Calculated properties

Sc4TeS2 [Cmcm] was studied in r²SCAN, where its interband ε2 (0.5 eV) equals 64, its interband ε2 (0.75 eV) equals 50, its interband ε2 (1 eV) equals 29, its interband ε2 (1.25 eV) equals 21, its interband ε2 (1.5 eV) equals 18 and its interband ε2 (2 eV) equals 14.

Within r²SCAN, BaCuO2 [Cmcm] is found to have a mean field temperature of 448 K and a Curie Weiss temperature of -352 K.

Within r²SCAN, VAlB4 [Immm] is found to have a largest spin moment within a sphere of 0.87 μB.

holmium digallide [P6/mmm] was studied in r²SCAN, where its permittivity at 633 nm (ε1) equals 5.5 and its permittivity at 633 nm (ε2) equals 15.